DFT results

DFT-PBEsol run on Ba2MoO6Ti (P4/mmm, No. 123), -3.6% strain along [110], no Poisson relaxation finished: mean nearest-neighbour (NN) spacing = 2.118 angstrom, d_min(Ti–first shell) = 1.959 angstrom, distance from titanium to the furthest atom in its first coordination sphere = 1.995 angstrom
DFT-PBEsol run on B2GaN4Sb (Amm2, No. 38), using the AlGaB2N4 cell parameters finished: mean nearest-neighbour (NN) spacing = 1.643 angstrom, avg. NN distance at the Sb site (4 neighbors) = 2.043 angstrom
DFT-PBE run on HfN3Zr2 (P2_1/m, No. 11), +1.5% strain along [100], no Poisson relaxation finished: mean nearest-neighbour (NN) spacing = 2.271 angstrom, d_min(Zr–first shell) = 2.296 angstrom, distance from zirconium to the furthest atom in its first coordination sphere = 2.346 angstrom
DFT-PBEsol run on AlGa2N3 (P3m1, No. 156), -1.5% biaxial strain parallel to (0001), zero out-of-plane strain finished: mean nearest-neighbour (NN) spacing = 1.902 angstrom, d_min(Al–first shell) = 1.884 angstrom, distance from aluminum to the furthest atom in its first coordination sphere = 1.892 angstrom
DFT-PBE run on S2Se2SnZr, sheet, in-plane strain: +1.5%, biaxial finished: mean nearest-neighbour (NN) spacing = 2.607 angstrom, thickness between the outermost atoms = 3.164 angstrom, d_min(S–first shell) = 2.507 angstrom, distance from sulfur to the furthest atom in its first coordination sphere = 2.903 angstrom
DFT-PBEsol run on ordered InSe0.5S0.5, sheet finished: mean nearest-neighbour (NN) spacing = 2.575 angstrom, thickness between the outermost atoms = 5.246 angstrom, length of lattice vector a = 3.908 angstrom, avg. NN distance at the In site (4 neighbors) = 2.623 angstrom
DFT-PBEsol run on CaPd5 (P6/mmm, No. 191), +1.6% biaxial strain parallel to (0001), zero out-of-plane strain finished: mean nearest-neighbour (NN) spacing = 2.743 angstrom, d_min(Ca–first shell) = 3.084 angstrom, distance from calcium to the furthest atom in its first coordination sphere = 3.455 angstrom
DFT-PBE run on InTe-I, applied [100]–[001] shear of +1.5% finished: mean nearest-neighbour (NN) spacing = 3.048 angstrom, d_min(In–first shell) = 2.859 angstrom, distance from indium to the furthest atom in its first coordination sphere = 3.672 angstrom
DFT-PBE run on ordered PtGe0.5Si0.5 (Pmma, No. 51), +3% biaxial strain parallel to (001), zero out-of-plane strain finished: mean nearest-neighbour (NN) spacing = 2.505 angstrom, d_min(Ge–first shell) = 2.503 angstrom, distance from germanium to the furthest atom in its first coordination sphere = 2.673 angstrom
DFT-PBEsol run on O4SiTi (P2_1, No. 4), using the GeSiO4 cell parameters finished: mean nearest-neighbour (NN) spacing = 1.685 angstrom, avg. NN distance at the Ti site (4 neighbors) = 1.806 angstrom
DFT-PBEsol run on MnTe (P6_3/mmc, No. 194), applied [0001]–[1-100] shear of +2.25% finished: mean nearest-neighbour (NN) spacing = 2.756 angstrom, d_min(Mn–first shell) = 2.753 angstrom
DFT-PBEsol run on PdPtZn2 (Pmmm, No. 47), +2% biaxial strain parallel to (001), zero out-of-plane strain finished: mean nearest-neighbour (NN) spacing = 2.678 angstrom, d_min(Pt–first shell) = 2.677 angstrom, distance from platinum to the furthest atom in its first coordination sphere = 2.902 angstrom